Computed values

When a platinum dopant on an aluminum site in wurtzite aluminum nitride (q = +1, S = 1, approx. C3v) is calculated with r2SCAN on HSE06 geometries, the summed spin population Σρ(Al) is 0.10 electrons, the summed spin population Σρ(N) is 1.02 electrons and the summed spin population Σρ(Pt) is 0.88 electrons.